stannite Cu₂CdSnTe₄(101) surface, terminated by a half-occupied layer of Cd over Te by r2SCAN+rVV10 → surface energy σ 0.56 J/m2
SrCa₅O₆(131) surface (space group C2/m), terminated by SrCa₅O₆ over SrCa₅O₆ by DFT-r2SCAN → surface energy σ 0.74 J/m2
C14H14Cl2N4Zn (space group P21), (100) surface, ending in H (out of CH2) over H (out of NH), H, half a plane of C, C, N (out of NH), Cl, CH (out of CH2) and CH3 by r2SCAN+rVV10 → surface energy σ 0.16 J/m2
Zr₃TiN₄(0001) surface (space group R3̄m), terminated by a half-occupied layer of Ti over N by DFT-r2SCAN → surface energy σ 2.80 J/m2
theta-Al2O3 (space group C2/m), (100) surface, ending in O over AlO by DFT-r2SCAN → surface energy σ 0.81 J/m2 [measured: Al2O3 (phase not stated): mean surface energy 0.905 J/m² (polycrystal)]
Zr₃P(100) surface (space group P4₂/n), terminated by Zr over P by DFT-r2SCAN → surface energy σ 1.96 J/m2
Ba₅In₂Bi(001) surface (space group I4/mcm), terminated by a half-occupied layer of Bi over 2 Ba by DFT-r2SCAN → surface energy σ 0.36 J/m2
FeSi-type PtGa(110) surface, terminated by Ga over PtGa by DFT-r2SCAN → surface energy σ 1.31 J/m2
La₃NiInS₇(101̄0) surface (space group P6₃), terminated by a half-occupied layer of Ni over S by DFT-r2SCAN → surface energy σ 0.65 J/m2
C15b LaMgNi₄(100) surface, terminated by a half-occupied layer of La over 2 Ni by DFT-r2SCAN → surface energy σ 1.45 J/m2
eta-AuSn₄(010) surface (space group Ccce), terminated by 2 Sn over Au by DFT-r2SCAN → surface energy σ 0.42 J/m2
Pt₂AuZn₄(010) surface (space group Cmmm), terminated by a half-occupied layer of AuZn₂ over Pt by DFT-r2SCAN → surface energy σ 1.15 J/m2
C₂H₈Cl₂CuN₄(001) surface (space group C2/c), terminated by NCl over Cu by r2SCAN+rVV10 → surface energy σ 0.25 J/m2
BaMg₅Ag₂(100) surface (space group Immm), terminated by BaMg₅Ag₂ over BaMg₅Ag₂ by DFT-r2SCAN → surface energy σ 0.70 J/m2
SrCuO2 (space group Cmcm), (111) surface, ending in O over Cu by DFT-r2SCAN → surface energy σ 0.79 J/m2
Zn2Mo3O8 (space group P63mc), (11-20) surface, ending in O over half a plane of O and Mo by r2SCAN+U → surface energy σ 1.45 J/m2